Task: estimate the DFT-HSE06 result for In2GeSe4 (C2/m).
Answer: calculated bandgap 0.53 eV